Calculated properties

crystal, system, method, remark, result
clean (-111) face of HfO2 in the monoclinic phase, "surface O atom (bonded to 2 Hf, and to P of the adsorbate; 0.1 Å above the adsorbate-free surface's top heavy atom) beside reacted PCl3 (split into Cl2P (on Hf and O) and Cl (on Hf)), adsorbed at an areal density of 0.76/nm²", r2SCAN ΔSCF on r2SCAN+rVV10 geometries, "its lab check passed, but had no case like this; other products may be lower", "O 1s core-level binding energy (CLBE, from the surface's pre-adsorption vacuum level, aligned to one measured peak) 537.57 eV; O 1s relative binding energy (substrate line set to zero) 2.08 eV; initial-state component of the O 1s binding energy shift with respect to the substrate line 1.48 eV; O 1s core-level shift from the substrate line (final-state part only) 0.60 eV"
4H-SiC, "Ag_i, 4H polytype, charge 0, spin 1/2, about Cs symmetry, nucleus: C with 4 Si at 1.88 to 1.90 Å, 2.88 Å from the atom with the most spin, mean of 2 alike", HSE06, this charge is never the stable one, isotropic HFCC for ¹³C 15.7 MHz; b(¹³C) (where A∥ = a + 2b) 3.03 MHz; local spin population from Voronoi analysis 0.036 electrons; s-orbital spin population in the atom's PAW sphere 0.003 electrons; spin-up minus spin-down p occupation in the atom's PAW sphere 0.013 electrons
clean Si(001)-(2×1) surface, "band of the Si-H stretch of SiH bonded to three Si (one mode per cell) at the reacting site after the step SiH3Cl(g) → SiH2Cl* + H* (at neighbouring atoms of two dimers in one row (bare Si and bare Ge)), cell area 2.4 nm²", rev-vdW-DF2, the product may have lower forms, harmonic wavenumber 2071 1/cm
gaseous SnOBr, name: bromooxotin, binary-encounter-Bethe (BEB) theory on Hartree-Fock orbitals with an ωB97M-V threshold, this method missed its lab check, peak total electron-impact ionisation cross-section 8.93 Å²